DFT results

According to HSE06 on r2SCAN geometries, a Ga atom (bonded to 4 O; 2.58 Å from the defect) at interstitial H (charge -1; as H on metal; nearest metals In at 1.8 Å, In at 2.2 Å, Ga at 2.6 Å, In at 2.8 Å and In at 3.4 Å) in amorphous 3:1:1 indium-gallium-zinc oxide (remark: such values missed their lab check; a learned potential made the glass; usually not the lowest form at this charge; includes a lasting rearrangement of the glass) has a ⁷¹Ga quadrupolar coupling constant C_Q of 16.0 MHz. At the LAK + Boltzmann transport with a constant relaxation time level, CsCl-type OsAl (relaxed using the r2SCAN functional) (remark: the same calculation in r2SCAN missed its lab check on Hall coefficients for a constant mean free path) shows an ordinary RH (295 K, B → 0) of 1.57 ×10⁻¹⁰ m³/C.